[TASK] an O vacancy near the interface of amorphous SiO2 on amorphous InGaZnO4, 6.3 Å into the amorphous InGaZnO4 from interface 2, at a site bonded to 2 In + 2 Zn (remark: one site in one model; the glass itself may hold the carrier; not converged with the cell's size; an unsure charge correction; a lower structure may be missing; the same calculation in HSE06 missed its lab check): +2/0 CTL referenced to the VBM of amorphous InGaZnO4 = 2.35 eV